Computed values

DFT-PBEsol run on (10-10)-oriented K2NaBi surface [P63/mmc], 4.9 Å film finished: ionization energy = 1.92 eV
DFT-r2SCAN run on ordered Hg0.5Zn0.5S, (110) thin film, about 8 Å thick (on the ordered crystal's own axes), with Se for the outermost S finished: ionization energy = 5.89 eV
DFT-PBEsol run on (100)-oriented Cs2CdGeTe4 surface [I-42m], 4.5 Å film finished: ionization energy = 5.05 eV
vdW-DF-cx run on Sr2Zn3O5, (010) thin film, about 8 Å thick (on the ordered crystal's own axes), with Mg for the outermost Zn finished: ionization energy = 4.09 eV
r²SCAN+D3(BJ)-ATM run on (010)-oriented GaAl2As2Sb surface [Imm2], 12.4 Å film finished: ionization energy = 4.92 eV
DFT (LDA) run on (100)-oriented ordered Cd0.8Zn0.2S0.8Te0.2 surface [Imm2], 8.3 Å film finished: ionization energy = 5.32 eV
DFT-r2SCAN run on SnS [P4/nmm], (001) surface, 11.5 Å film finished: ionization energy = 4.69 eV; vs expt.: SnS (Pnma): ionisation energy 4.71 eV (single crystal, 300 K, XPS)
DFT-PBEsol run on (010)-oriented Ag2Cr2SiS6 surface [C2/m], 10.2 Å film (remark: not the ground state) finished: ionization energy = 5.06 eV
MS-B86bl run on (110)-oriented KAg3Te2 surface [C2/m], 8.6 Å film finished: ionization energy = 3.89 eV
DFT-r2SCAN run on In2Al2PAs3 [P3m1], (11-20) surface, 4.1 Å film finished: ionization energy = 5.80 eV
DFT-PBEsol run on (11-20)-oriented lead metastannate surface [R-3c], 11.6 Å film finished: ionization energy = 5.72 eV
DFT-r2SCAN run on (001)-oriented ordered Si0.5Sn0.5 surface [P4322], 4.5 Å film, hydrogen-capped finished: ionization energy = 5.67 eV